Calculated properties

We ran r2SCAN+D3(BJ) on a (101) slab of tetragonal TaAu (No. 123) (11.8 Å slab) and found that its computed energy gap is 0.0 eV.
When rhombohedral Pd5Sn (No. 155) is calculated with PET-MAD-S 1.6 (machine-learned potential), the formation energy is -0.3 eV/atom.